Calculated properties

Task: estimate the r²SCAN+rVV10 shifted to the HSE06 gap result for Cs2 Se4 Sr1 Th1 [P2/m, #10].
Answer: long-wavelength index of refraction 2.19, electronic contribution to the dielectric constant 4.81, RI at 589 nm 2.32, optical anisotropy Δn in the long-wavelength limit 0.084, optical birefringence at 589 nm 0.109 and direct absorption onset at α = 1 μm⁻¹ 3.30 eV